According to GGA-PBEsol, Cs3RbOI2 in Immm has an elastic-constant Debye temperature TD of 99.61 K. According to r²SCAN, tetragonal AgNbHf in I4mm has an elastic-constant Debye temperature TD of 217.6 K.